DFT results

crystal & symmetry & system & theory & remark & result \\
\hline
hexagonal N5 Ta1 Ti4 & P-6m2 & - & PET-OMat-S (machine-learned potential) & without LO-TO splitting & highest zone-center phonon frequency 616 cm⁻¹ \\
cubic Co7 Ge6 Zr4 & Im-3m & uniaxial [001] strain of -0.5% & r²SCAN & - & density of states within about 0.4 eV of the Fermi level 0.435 states/eV per atom; energy relative to the unstrained cell 0.258 meV/atom; uniaxial stress, positive in tension -1.224 GPa \\